Computed values

According to r2SCAN+rVV10, Rh7Ga2As3 (R-3m) has an incompressibility of 195 GPa.

According to DFT-r2SCAN, Cs₃KNa₈(BO₃)₄ (Pmm2) has a total magnetic moment per atom of 0.0 μB/atom.

At the DFT-r2SCAN level, CsGdI₄ (Pbcm) (remark: the magnetic order is undecided) shows a site magnetic moment (max.) of 7.00 μB, a saturation magnetisation μ_0M_s of 0.00 T and a lowest energy among non-FM spin configurations, referenced to FM of 0.0 meV per magnetic atom.

At the DFT-r2SCAN level, the (11-20) surface plane of Hf₂ZrOs₄Ir₂Al₂Si (P-3m1) shows an electron work function of 4.5 eV.

According to DFT-r2SCAN, Li₂Cu₂SiTe₃Se (Pmn2₁) has a total magnetic moment per atom of 0.0 μB/atom.

At the DFT-r2SCAN level, NiIr₄Ga₃ (I4/mmm) shows a cell volume per atom of 14 Å^3/atom.

According to DFT-r2SCAN, KNiCr₄S₈ (C2/m) (remark: the magnetic order is undecided) has a site magnetic moment (max.) of 2.66 μB, a saturation magnetisation μ_0M_s of 0.00 T, a Fermi-level spin polarization magnitude of 0.00 % and a lowest energy among non-FM spin configurations, referenced to FM of -19 meV per magnetic atom.

At the r2SCAN+rVV10 level, SnNb₂S₆ (P-3m1) shows a crystal density of 4.42 g/cm^3, a decomposition energy (negative if stable) of 51 meV/atom, a cohesive energy (E_coh) of 4.88 eV per atom and an electronic density of states at the Fermi level N(EF) of 0.41 per eV per atom.

According to DFT-r2SCAN, the (100) surface plane of BeWN₂ (Pnnm) has a surface formation energy of 1.6 J/m².

According to DFT-r2SCAN, the (170) surface plane of CaCoSi₂ (Cmcm) (spin-unpolarized) has a surface formation energy of 1.2 J/m².

At the ensemble Monte Carlo (on r2SCAN's valleys corrected by HSE06) level, As₂O₅ (C2/c) (bands: hse06, direction: fastest, kelvin: 300, field: 100, length: 50) shows an electron peak velocity v_peak of 1.91 10⁷ cm/s, an electric field to reach 90% of the maximum electron drift velocity of 510 kV/cm, an electron drift velocity vd at E = 100 kV/cm of 0.81 10⁷ cm/s, an electron ⟨E⟩ at 100 kV/cm of 0.052 eV, an average electron velocity over the first 50 nm at 100 kV/cm of 0.78 10⁷ cm/s and a Monte Carlo electron mobility along the field of 130 cm2/V·s.

At the DFT-r2SCAN level, Li2In2W3TeO16 (P2) shows a total magnetic moment per atom of 0.0 μB/atom.

According to DFT-r2SCAN, V17B36 (P6/mmm) (no spin) has a crystal density of 5.01 g/cm^3, a cohesive energy (E_coh) of 6.45 eV per atom and an electronic density of states at the Fermi level N(EF) of 0.411 per eV per atom.

At the DFT-r2SCAN level, Ba₇Ir₂O₁₃ (P1) shows a crystal density of 6.41 g/cm^3, a decomposition energy (negative if stable) of 54 meV/atom and a cohesive energy (E_coh) of 5.22 eV per atom.

At the G0W0 from HSE06 (with r2SCAN's spin-orbit coupling added) level, In₅Ga₃N₈ (P-4) (start: HSE06) shows a lowest direct QP gap from one-shot GW on HSE06 with spin-orbit interaction included of 1.52 eV and a difference between the lowest direct and fundamental band gaps (E_dir − Eg) from G₀W₀ on top of HSE06, including SOC of 0.00 eV.

According to DFT-r2SCAN, K₂Cu₂Pt₃S₈ (C2/m) has a crystal density of 5.20 g/cm^3, a decomposition energy (negative if stable) of 26 meV/atom and a cohesive energy (E_coh) of 3.97 eV per atom.